First-principles data

Calculations on Br6 Pb1 Sr1 Tl2 (space group R3, #146) with DFT-PBEsol yield a mean electronic relative permittivity of 4.054, a long-wavelength refractive index (mean over directions) of 2.014 and a birefringence (extraordinary less ordinary index) of -0.039.
With r2SCAN+D3(BJ)-ATM, we obtain for LaScGeO5 (space group C2/c) a mean electronic relative permittivity of 3.859 and a long-wavelength refractive index (mean over directions) of 1.964.